Simulation summary

| Crystal | Symmetry | Case | Functional | Electron affinity χ [eV] |
|---|---|---|---|---|
| BaAgP(11-20) | P6_3/mmc, hexagonal | slab thickness = 11.1 Å | r2SCAN+SOC | 2.9 |